Calculated properties

We ran GFN1-xTB (tight binding) on AlAs3Ga3P (space group Pmm2, orthorhombic) (-3% isotropic strain within the (001) plane) and found that its volume per atom is 22 Å3/atom.
When the titanium tantalum niobium carbide TiTa4NbC6 (space group P3m1, trigonal) is calculated with r²SCAN, the volume per atom is 11 Å3/atom.